First-principles data

rev-vdW-DF2 on r²SCAN+rVV10 geometries run on hydrogenated a-Si containing 10 atomic percent hydrogen (represented by H12Si108), one Kr atom, site of lowest insertion energy in one supercell, nearest atom of the unperturbed glass 2.32 Å from its center, tightest contact Kr–H 2.53 Å (remark: not checked against measurements; a learned potential made the glass) finished: ΔE_sol (free gas → dissolved state, negative if exothermic) = 0.19 eV
binary-encounter-Bethe (BEB) theory on G0W0 levels//ωB97X-D3(BJ) run on gaseous PbMe2, name: dimethyllead (remark: not checked against measurements; too low, as an outer core shell is left out) finished: 10 eV total electron ionisation (EI) cross-section = 0.694 Å², 12 eV total electron ionisation (EI) cross-section = 1.62 Å², 15 eV total electron ionisation (EI) cross-section = 3.13 Å², 20 eV total electron ionisation (EI) cross-section = 6.00 Å², 30 eV total electron ionisation (EI) cross-section = 9.51 Å², 50 eV total electron ionisation (EI) cross-section = 11.7 Å²
r²SCAN + Landauer transport run on Zn at the Σ = 5 (310)[001] symmetric tilt grain boundary in bcc W, substituted for W, areal solute concentration 1.26 atoms/nm² (remark: this method missed its lab check on pure metals' clean boundaries; may not be converged) finished: segregation-induced change in GB specific resistance = 0.19 fΩ m², AR = 1.32 fΩ m², R̄ = 53.5 %, Landauer–Büttiker conductance per unit area = 0.4051 ×10¹⁵ S/m²
G0W0@ωB97X-D3(BJ)//ωB97X-D3(BJ) run on gaseous HfCp2Br, name: bromobis(cyclopentadienyl)hafnium (remark: not checked against measurements) finished: IE of occupied level 1, numbered from the top with degenerate levels merged = 5.8 eV, IE of occupied level 2, numbered from the top with degenerate levels merged = 8.5 eV, IE of occupied level 3, numbered from the top with degenerate levels merged = 9.2 eV, IE of occupied level 4, numbered from the top with degenerate levels merged = 9.5 eV, IE of occupied level 5, numbered from the top with degenerate levels merged = 9.7 eV, IE of occupied level 6, numbered from the top with degenerate levels merged = 9.9 eV
r²SCAN + one-dimensional multiphonon theory with HSE06 coupling run on zinc-blende GaAs (space group F-43m), Ga on As's site next to interstitial H, net spin 1 μB at charge 0 and 0 μB at charge -1 (remark: other routes probably dominate; depends on where the coupling is taken; such values missed their lab check badly, and real capture can be far faster) finished: direct multiphonon electron capture cross-section at room temperature, charge state 0 = 2e-22 cm²
harmonic transition-state theory on r²SCAN+rVV10//rev-vdW-DF2 run on TiI(ad) → Ti(ad) + I(ad) on the Al-terminated Al3Ti(110) slab pre-dosed with 10.7 C per nm², simulation cell of 1.4 nm² in the surface plane (remark: the same calculation in rev-vdW-DF2 missed its lab check on clean surfaces' barriers; the surface itself rearranges; the layer has a lower arrangement that the search missed; may include a further rebuilding of the surface) finished: log₁₀ of the forward rate constant k_f (s⁻¹) at 200 °C = 9.3, log₁₀ of the forward rate constant k_f (s⁻¹) at 300 °C = 9.8, log₁₀ of the forward rate constant k_f (s⁻¹) at 400 °C = 10.2
B2GP-PLYP-D3(BJ)//ωB97X-D3(BJ) run on the gas-phase dissociation IrCp(vtms)(CO) → IrCp(CO) + SiMe3(vinyl), vtms: vinyltrimethylsilane (remark: not checked against measurements; a ground state's spin is unsure) finished: 0 K bond dissociation energy = 3.05 eV
r²SCAN run on amorphous In-Ga-Zn oxide (In:Ga:Zn = 10:1:1), O atom (bonded to 3 In at 2.07 to 2.15 Å), defect-free, quenched sample 6 (remark: such values missed their lab check; a learned potential made the glass) finished: ¹⁷O quadrupolar coupling constant C_Q = 2.92 MHz, EFG asymmetry parameter η = 0.86
rev-vdW-DF2 run on the reaction Al(CH3)3* + RuCl4* → Al(CH3)3Cl* + RuCl3* on Al/Ru-terminated RuAl(110) (remark: this method puts whole depositions too far uphill) finished: energy change of the surface reaction, each species adsorbed on its own = 1.22 eV
B2GP-PLYP-D3(BJ)//ωB97X-D3(BJ) run on NiPr2⁻ formation from WF5(NiPr2) by gas-phase DEA with loss of neutral WF5 (remark: not checked against measurements) finished: thermochemical onset at 0 K = 2.60 eV
rev-vdW-DF2 run on NO adsorbed on Ir(111) precovered with 2.9 PF3 per nm², 1.03 nm² cell finished: minimum bond length from adsorbed-species nitrogen to surface iridium = 2.07 Å, N–O bond length in the adsorbate = 1.21 Å
r²SCAN+rVV10 run on a bilayer of ZrSSe (Se-Zr-S from the bottom) on SnS2 midway between AbC AcB and AbC BaC stacking, sites lettered from the bottom, anions in capitals, strained to a common lattice (remark: not checked against measurements) finished: energy difference relative to the AbC AcB stacking configuration = 9.75 meV per unit cell, interlayer distance between facing atomic planes = 3.217 Å, potential step (top vacuum minus bottom vacuum) = 31.8 mV
r²SCAN+rVV10 run on wurtzite Al0.67Sc0.33N with Mg on 2.08% of the cation sites and Si on 2.08% of the cation sites, stress-free, one quasi-random Al30Sc16SiMgN48 cell finished: volume per cation = 23.04 Å^3, ratio of lattice constants c/a = 1.533, mean wurtzite u value = 0.3945
LAK on r²SCAN geometries run on amorphous InZnO_x (In/Zn = 2/1), O atom (bonded to 2 In and 1 Zn; 3.08 Å from the defect) at an O vacancy holding two H (charge 0; as two H on metals; the missing O was bonded to 4 In; nearest metals In at 1.7 Å, In at 2.4 Å, In at 2.4 Å, In at 2.8 Å and Zn at 3.7 Å) (remark: such values missed their lab check; a learned potential made the glass; includes a lasting rearrangement of the glass) finished: ¹⁷O quadrupolar coupling constant C_Q = 4.02 MHz
ωB97M-V//ωB97X-D3(BJ) run on prereactive complex in the gas-phase abstraction reaction of F atoms with Al(CH3)2Cl forming Al(CH2)(CH3)Cl and HF, doublet spin state (remark: not checked against measurements) finished: relative enthalpy at 298 K (vs. separated reactants) = -337.3 kJ mol⁻¹
HSE06 run on a C vacancy near the interface of SiO2 on 4H-SiC(1-100), 1.2 Å into the 4H-SiC from interface 2, at a site bonded to 4 Si (remark: one site in one model; this method missed its lab check) finished: isotropic 29Si hyperfine parameter at the most spin-polarized atom in charge state -1 = -315.7 MHz
LAK + defect scattering theory run on Pt2Si (space group I4/mmm), rearranged defect that began as N on Pt's site (remark: not checked against measurements; a host atom left its site as it relaxed) finished: direction-averaged residual resistivity per atomic percent in the dilute limit = 19.8 μΩ cm per at.%
r²SCAN+rVV10 run on surface obtained by adsorbing 3.1 HBr per nm² on the bare (111) face of bixbyite-structured Y2O3, lateral cell area of 1.94 nm² (remark: a rebuilt layer, which a real surface needn't reach; from a provisional projection) finished: mean H-O ICOHP for added H bonded to 1 O = -9.33 eV, mean ICOBI per H–O bond, added H with 1 O neighbours = 0.81
r²SCAN molecular dynamics run on GaInAs2, recoiling As atom, CuAu-ordered zinc blende, struck atom bonded to 2 Ga and 2 In, 144-atom supercell at 0 K, kick about 3° off [-1-1-1] and 2° off the nearest bond, aimed 0.1 Å wide of the In atom 2.6 Å ahead, single trajectory following a 11.9 eV recoil finished: potential energy relative to the perfect crystal at 7.11 fs = 1.11 eV, potential energy relative to the perfect crystal at 9.25 fs = 2.04 eV, potential energy relative to the perfect crystal at 13.91 fs = 5.08 eV, potential energy relative to the perfect crystal at 20.15 fs = 8.32 eV, potential energy relative to the perfect crystal at 27.17 fs = 5.48 eV, potential energy relative to the perfect crystal at 39.95 fs = 1.66 eV
HSE06 run on BN (boron nitride) (space group F-43m), Sb at an interstitial site, lowest-energy structure on the migration pathway (remark: depends on the cell's size; a rival form or path lies close; not checked against measurements) finished: lowest diagonal component of the elastic dipole tensor in its principal axes, for charge state +3 and a Fermi level at the valence band edge (positive if it swells the crystal) = 53.8 eV, elastic dipole tensor, middle principal component, q = +3, E_F at VBM, positive if the defect expands the lattice = 63.7 eV, largest elastic dipole eigenvalue at charge +3, Fermi energy at the valence-band maximum (positive if the lattice expands) = 63.7 eV
DD-PBE0 on HSE06 geometries run on α-quartz GeO2 (space group P3121), Al on Ge's site next to P on Ge's site, charge +1, spin 1/2, about C1 symmetry, nucleus: Al with 4 O at 1.69 to 1.85 Å, part of the defect, 1.85 Å from the atom with the most spin (remark: HSE06, which gave the structure, may spread the hole too far; the isotropic part lacks core polarization) finished: isotropic component of the aluminum-27 hyperfine interaction = -25.8 MHz, axial part b of the aluminum-27 hyperfine interaction (A∥ = A_iso + 2b) = 1.19 MHz
r²SCAN+rVV10 run on amorphous SiOₓ with x = 1.5 (modelled as Si44O66), reaction Si-O + H2 → Si-H + H-O of one molecule with one Si-O bond, at one 1.65 Å bond picked for a low product, with the attacked Si bonded to 2 O and 2 Si, and the leaving O to 2 Si at an angle of 153° to the bond, with the molecule beside it, before it reacts (remark: the glass is a bond-switching model) finished: Si–O distance (attacked atom to leaving atom) = 1.65 Å, Si(attacked)–H(attacking, from the molecule) distance = 2.86 Å, H···H distance (attacking atom of the molecule to transferred atom) = 0.75 Å, O(leaving)–H(transferred) distance = 2.90 Å
r²SCAN run on amorphous In-Zn oxide (In:Zn = 1:2), Zn atom (bonded to 4 O; 2.27 Å from the defect) at interstitial H (charge +1; as a hydroxyl; nearest metals Zn at 2.3 Å, In at 2.7 Å, Zn at 2.8 Å, In at 2.9 Å and Zn at 3.0 Å) (remark: not checked against measurements; a learned potential made the glass; includes a lasting rearrangement of the glass; without the cell's charged background, about 0.2 eV higher per unit of positive charge; with the core hole its sign may differ) finished: initial-state Zn 1s core-level binding energy shift relative to the Zn average in the defect-free film = 0.11 eV, initial-state Zn 1s core-level binding energy shift relative to the same atom in the defect-free structure = 0.08 eV
PBEsol molecular dynamics run on Si(100)-(2×1), with one H on each dimer atom, after adding 2.5 HCl per nm², one impact of a neutral 25 eV Ar atom, normal incidence, impact line 0.89 Å from a H atom 0.8 Å below the top and 0.40 Å from a Si atom 2.1 Å below the top, slab at 0 K (remark: not checked against measurements; one trajectory, not a mean) finished: exit energy of the reflected Ar = 1.14 eV, energy ratio E_1/E_0 of the scattered Ar projectile = 4.6 %
r²SCAN ΔSCF on HSE06 geometries run on bilayer of a-Al2O3 on top of a-SiO2, O atom (bonded to 3 Al at 1.78 to 1.89 Å; 3.0 Å from the defect's centre; 3.1 Å into the amorphous Al2O3 from the interface) at an O vacancy with added 2 H (charge 0; 1.3 Å into the amorphous Al2O3 from the interface) in a stack (remark: atoms' shifts narrowly missed their lab check; one small model of the interface) finished: core-level shift (CLS) of O 1s from its mean binding energy inside the pristine (defect-free) amorphous Al2O3 = -0.40 eV
r²SCAN+rVV10 run on amorphous La2Si2O7 network, reaction Si-O + H2 → Si-H + H-O of one molecule with one Si-O bond, reactant state with adjacent molecule, typical Si–O bond 1.63 Å, attacked Si with 4 O, leaving O bonded to 1 Si and 2 La, angles to the bond 103° and 134° (remark: a learned potential made the glass; other bonds change too) finished: Si–O distance (attacked atom to leaving atom) = 1.63 Å, Si(attacked)–H(attacking, from the molecule) distance = 5.20 Å, H···H distance (attacking atom of the molecule to transferred atom) = 0.76 Å, O(leaving)–H(transferred) distance = 4.61 Å
optB86b-vdW on r²SCAN geometries run on HfC (hafnium monocarbide) (space group Fm-3m), Re diffusion via vacancies, substitutional on the Hf site, paired with a Hf vacancy, chemical potentials limited by the elemental phases or spontaneous vacancy formation, competing compounds neglected (remark: the same calculation in r2SCAN missed its lab check; a lower path may be missing; diffusion in real samples may be far faster) finished: Hf-rich activation energy for diffusion via equilibrium vacancies = 12.52 eV, C-rich activation energy for diffusion via equilibrium vacancies = 11.10 eV
HSE06 run on α-aluminium oxide, Nb at the Al position, charge 0, spin 1, about C3 symmetry, nucleus: Al with 6 O at 1.84 to 2.00 Å, 3.49 Å from the atom with the most spin, mean of 3 alike finished: ²⁷Al quadrupolar coupling constant = -4.99 MHz, EFG asymmetry parameter η = 0.39, integrated spin magnetization in the atom's Voronoi volume = 0.004 electrons, integrated s spin density inside the atomic PAW sphere = 0.002 electrons, local p-channel spin population (PAW-sphere projection) = 0.002 electrons, d-projected spin magnetization within the atom's PAW sphere = 0.001 electrons
RPBE on r²SCAN geometries run on MoSi2 (molybdenum disilicide) (space group I4/mmm), Ir diffusion via vacancies, occupying the Mo lattice site, associated with a missing Mo atom (remark: not checked against measurements; may not be converged with the cell's size) finished: vacancy–solute binding energy, positive for attraction = 0.31 eV
TASK on r²SCAN geometries run on InP (F-43m) with Ca replacing 1.56% of the In atoms (3.1×10²⁰ cm⁻³), neutral dopants in a periodic supercell, lattice constants fixed at the undoped r2SCAN+rVV10 values, without SOC (remark: the same calculation in HSE06 missed its lab check) finished: calculated energy gap change due to doping, between the band edges of host character = 0.016 eV
r²SCAN run on As vacancy near the interface of In0.5Ga0.5P strained in-plane to the GaAs(001) lattice, 4.9 Å into the GaAs from interface 1, at a site bonded to 4 Ga, Fermi level at the VBM of GaAs, against grey As (remark: one site in one model; not checked against measurements) finished: formation energy of the defect with charge q = +3 = 3.84 eV, formation energy of the defect with charge q = +2 = 3.67 eV, formation energy of the defect with charge q = +1 = 3.24 eV, formation energy of the defect with charge q = 0 = 3.72 eV, formation energy of the defect with charge q = -1 = 4.17 eV
DD-PBE0 on r²SCAN geometries run on interstitially incorporated Ag in amorphous In2O3, q = +1, midgap Fermi level, mean over the most stable site in each supercell (remark: not checked against measurements; a learned potential made the glass) finished: incorporation energy relative to an isolated Ag atom = -2.11 eV